Calculated properties

formula & symmetry & system & theory & perpendicular relaxation of the outermost yttrium atoms away from the slab's central plane [angstrom] & perpendicular relaxation of the outermost oxygen atoms away from the slab's central plane [angstrom] \\
\hline
GdYO₃(012) surface & Pnma, #62 & YO termination above O & r²SCAN & -0.32 & -0.04 \\